Computed values

r²SCAN gives Fe3Ga2Sn in P-6m2 a formation energy of -0.07 eV/atom.
r²SCAN gives ordered Ga0.25Al0.75As in P-43m a lattice thermal conductivity along a at 300 K by the Boltzmann equation in r2SCAN of 48.58 W/(m K), a lattice thermal conductivity along b at 300 K by the Boltzmann equation in r2SCAN of 48.58 W/(m K), a lattice thermal conductivity along c at 300 K by the Boltzmann equation in r2SCAN of 48.58 W/(m K), a free path beyond which half of the heat is carried at 300 K by the Boltzmann equation in r2SCAN of 297.7 nm, a mean lattice thermal conductivity with one isotope of each element at 300 K by the Boltzmann equation in r2SCAN of 49.37 W/(m K) and a share of the heat-carrying phonons' scattering that is by four-phonon collisions at 300 K by the Boltzmann equation in r2SCAN of 11.2 %.